- diamond cubic silicon (space group Fd-3m, #227), molybdenum interstitial defect: DFT-r2SCAN distance from the Mo atom to its nearest neighbour, Si (charge +1) 2.40 Å, distance from the Mo atom to its nearest neighbour, Si (charge 0) 2.39 Å